First-principles data

1. reaction of Hf(NH<sub>2</sub>)I<sub>3</sub> with NH<sub>3</sub> to form Hf(NH<sub>2</sub>)<sub>2</sub>I<sub>2</sub> and HI in the gas phase: transition-state theory with Eckart tunneling on r2SCAN-D4//ωB97X-D3(BJ) (remark: the same calculation in ωB97M-V missed its lab check on rates) log10 rate constant (cm3 molecule-1 s-1, 100 °C, high-P limit) -22.7, log10 rate constant (cm3 molecule-1 s-1, 200 °C, high-P limit) -20.9, log10 rate constant (cm3 molecule-1 s-1, 300 °C, high-P limit) -19.7, log10 rate constant (cm3 molecule-1 s-1, 400 °C, high-P limit) -18.8
2. bare rutile GeO2(110), ordered monolayer of the alcohol C4H10O (R-OH → RO* + H*, R = butyl, H* on a surface anion), 4.2 molecules per nm², 3 per cell: BEEF-vdW on rev-vdW-DF2 geometries (remark: not checked against measurements; sensitive to the slab's thickness; protons moved, so the layer isn't quite the equation's product) average reaction energy per adsorbate (uncoated surface and gas as reference, negative = favourable) -1.09 eV
3. step in which adsorbed Ru(CH3)Cl3 and adsorbed H react to give adsorbed RuCl3 and adsorbed CH4 on Al/Ru-terminated RuAl(110): optB88-vdW//rev-vdW-DF2 (remark: the same calculation in rev-vdW-DF2 missed its lab check; the saddle is only one stage's, and another may be higher; DFT didn't follow the whole path) transition-state energy relative to the separately adsorbed reactants 0.89 eV
4. OH-terminated α-cristobalite SiO<sub>2</sub>(101) with 4.9 OH nm⁻² as single silanols, reaction O-H* + O-SiH2(NEt2)* → (O)2SiH2* + HNEt2 (later ligand exchange; following O-H* + SiH2(NEt2)2 → O-SiH2(NEt2)* + HNEt2; the grafted Si is bonded to one O of the surface), cell area 1.63 nm²: HSE06-D3(BJ)//r2SCAN+rVV10 (remark: not checked against measurements) E(separated products) − E(initial state) 0.28 eV, ΔE<sub>rxn</sub> to the adsorbed products, prior to product desorption -0.01 eV, desorption energy of the gaseous byproduct 0.29 eV
5. the aqueous oxidation of the Si-Ge bond of SiH3-GeH3 (a cluster model of SiGe) by H2O2 with F⁻, 3 further explicit waters, etchant at 1 mol/L, its parts already together, multistep oxidation: r2SCAN-D4/SMD//B3LYP-D4 (remark: this method missed its lab check) G<sub>rel</sub> of the reactant complex (RC) at 25 °C, with the infinitely separated reactants set to zero 25.0 kJ/mol, ΔG<sub>TS1</sub> vs. isolated reactants (Si–O bond making plus 2 H transfers, T = 25 °C) 64.9 kJ/mol, Gibbs free energy change for forming the intermediate adduct from the separated reactants at 25 °C 61.1 kJ/mol, Gibbs energy at 25 °C of the 2nd TS (forming bond Ge–O, breaking bonds Si–Ge and O–O, one hydrogen transfer) minus that of the separated reactants 62.1 kJ/mol, ΔG of the product complex vs. separated reactants (25 °C) -389.6 kJ/mol
6. anatase TiO2 with 1 V for Ti and 1 N for O in 16 formula units, lowest arrangement found, stress-free, space group Pm: r2SCAN+rVV10 (remark: not checked against measurements) fraction of O character at the top of the valence band 0.70, fraction of N character at the top of the valence band 0.19, fraction of V character at the top of the valence band 0.07, normalised weight w_Ti at the conduction band edge 0.87, normalised weight w_V at the conduction band edge 0.08
7. Nb on Hf's site near the interface of monoclinic HfO2(001) on amorphous SiO2, depth 1.0 Å into m-HfO<sub>2</sub> measured from interface 2, 7 O neighbours: HSE06 (remark: one site in one model; this method missed its lab check) U_eff (q = 0) 0.99 eV
8. transition state of the gas-phase ligand exchange Cu(acac)2 + SiH(CH3)3 → CuH(acac) + Si(CH3)3(OC(CH3)(CHC(CH3)(O))), doublet path; acac: acetylacetonate: ωB97X-D3(BJ) magnitude of ν<sub>imag</sub> 132 1/cm, Cu–Si bond length (additional bond between the reactants) 2.75 Å, Mayer bond index of the additional Cu–Si bond joining the two reactants 0.29, Hirshfeld charge of the first reactant fragment 0.10 e, total spin population on the atoms of the first reactant 0.88